{"formula": "hydrogen at an interstitial site near the junction of monoclinic-phase ZrO2(001) and amorphous SiO2", "case": "0.9 Å into the amorphous SiO2 from interface 1, bonded to 1 O at charge +1, bonded to 1 Si at charge -1", "xc": "HISS", "remark": "one site in one model; one charge is only metastable; the H stays a proton, with its electrons on the stack's own atoms; its depth differs with its charge; the same calculation in HSE06 missed its lab check", "thermodynamic transition level ε(+1/0) referenced to the valence band maximum of monoclinic ZrO2 [eV]": 6.25}